DFT results

Ge8SeS3Te4, 2D form | DFT (PBEsol) | computed energy gap: 0.63 eV
tetragonal intermetallic HfZrAg (space group P4/mmm) | DFT (LDA) | computed energy gap: 0.00 eV
orthorhombic WMoGe2Si2 (010) surface (space group Amm2), 4.6 Å thick film | HISS | computed energy gap: 0.00 eV
W3MoC4 (tungsten molybdenum carbide), thin (100)-oriented layer, ~7 Å slab cut parallel to the {11-20} planes of the hexagonal parent structure | hybrid DFT (HSE06) | computed energy gap: 0.00 eV
Cd2Zn3SSe4 (space group C2), (100) surface, 13.7 Å film | hybrid DFT (HSE06) | computed energy gap: 1.78 eV
trigonal Hf2S (hafnium sulfide) (space group P-3m1), (11-20)-oriented surface, 6.8 Å thick film | HISS+SOC | computed energy gap: 0.00 eV
Pb3S2Te (space group C2/c), (010) surface, 13.0 Å film | DFT (PBEsol) | computed energy gap: 0.76 eV
intermetallic V5Cr3, thin (110)-oriented layer, ~8 Å thick, outermost Cr replaced by Mo | MS1 | computed energy gap: 0.00 eV